Computed values

r²SCAN predicts that HfZr2 (Cmcm) has a nearest neighbours (Hf–Hf) of 3.15 Å and a nearest neighbours (Hf–Zr) of 3.16 Å.

r²SCAN predicts that BaCuF₆ (No. 2) has a nearest neighbours (Cu–F) of 1.78 Å and a nearest neighbours (Ba–F) of 2.73 Å.

r²SCAN predicts that CdZnS₂ (No. 160) has a nearest neighbours (Zn–S) of 2.32 Å and a nearest neighbours (Cd–S) of 2.50 Å.

r²SCAN predicts that ZnIn₅ (No. 12) has a nearest neighbours (Zn–In) of 2.96 Å and a nearest neighbours (In–In) of 3.23 Å.